{"compound": "monoclinic CaY5Se6", "space_group": "C2/m, No. 12", "system": "(010) surface, 18.1 Å thick film", "method": "DFT (PBEsol)", "density of states within about 0.2 eV of the Fermi level [states/eV per atom]": 0.451}
{"compound": "tetragonal Ti4IrAu", "space_group": "P4/mmm, No. 123", "system": "(110) surface, 8.6 Å thick film", "method": "vdW-DF-C09", "density of states within about 0.2 eV of the Fermi level [states/eV per atom]": 1.196}
{"compound": "orthorhombic Ti4NiAl7", "space_group": "Immm, No. 71", "system": "(001) surface, 18.0 Å thick film", "method": "hybrid DFT (HSE06)", "density of states within about 0.2 eV of the Fermi level [states/eV per atom]": 0.391}
{"compound": "Ta2NbAsP2", "system": "(010)-cut slab, ~15 Å thick ({10-10} of the parent hexagonal lattice), outermost Ta replaced by V", "method": "DFT (PBEsol)", "density of states within about 0.2 eV of the Fermi level [states/eV per atom]": 0.525, "spin polarisation near the Fermi level [%]": 2.29, "largest spin moment on one atom [μB]": 1.272}
{"compound": "monoclinic Mn3Ga2Al2", "space_group": "C2/m, No. 12", "method": "DFT-LDA", "density of states within about 0.2 eV of the Fermi level [states/eV per atom]": 0.573, "spin polarisation near the Fermi level [%]": -46.99, "largest spin moment on one atom [μB]": 2.869}
{"compound": "triclinic Mg4ZnIn5", "space_group": "P-1, No. 2", "method": "DFT (r2SCAN)", "remark": "doubtful", "density of states within about 0.2 eV of the Fermi level [states/eV per atom]": 0.342}
{"compound": "tetragonal Cr3B2", "space_group": "P4/mbm, No. 127", "system": "(101) surface, 8.9 Å thick film", "method": "DFT (r2SCAN)", "remark": "doubtful: the cells may be in different spin or electronic states, so their differences needn't come from the stated change", "density of states within about 0.2 eV of the Fermi level [states/eV per atom]": 0.775}
{"compound": "orthorhombic Ca2CuO3", "space_group": "Immm, No. 71", "method": "hybrid DFT (HSE06)", "density of states within about 0.2 eV of the Fermi level [states/eV per atom]": 0.087}